Simulation summary

Within DFT (r2SCAN), LiRaF$_{3}$ in Pm$\bar{3}$m, No. 221 is found to have a shear modulus of 44.8 GPa and a Young's modulus of 112 GPa.
Within hybrid DFT (HSE06), RbAuTe in P63/mmc is found to have a theoretical band gap of 0.00 eV.